| Crystal | Space group | System | Functional | Result | experimental value |
|---|---|---|---|---|---|
| Ga$_{4}$Hf$_{3}$Ge$_{2}$O$_{16}$ | C2/m | - | r²SCAN | modulus of elasticity in shear 90 GPa; Young's modulus E 236 GPa | - |
| Ba3AgBi4O12 | I4/mmm | - | r2SCAN, from the optical spectrum | ω$_{p}$,intra 3.41 eV | - |
| ZrPo$_{3}$ | P2$_{1}$/m | (001) surface | r2SCAN+rVV10 | surface formation energy 0.20 J m⁻² | - |
| Cd$_{2}$TiSnO$_{6}$ | P2$_{1}$/c | (112) surface | r²SCAN | E$_{vac}$ − E$_{VBM}$ 6.65 eV | - |
| Sc2C | R-3m | - | r²SCAN | bulk modulus 86 GPa | - |
| Ba$_{2}$Ge | Fm-3m | - | r²SCAN | mass per unit volume 4.47 g/cm³; E$_{compound}$ − E$_{competing}$ phases 37 meV/atom; cohesive energy 3.25 eV atom⁻¹ | - |
| Li$_{2}$PdH$_{3}$ | Immm | - | isotropic Eliashberg theory in PBEsol | isotropic Eliashberg T$_{c}$ 11.3 K | - |
| NaNbO3 | R3c | - | r²SCAN | heat of formation -2.74 eV atom⁻¹ | NaNbO3 (Pbcm): formation enthalpy -1315.9 kJ/mol (298 K) |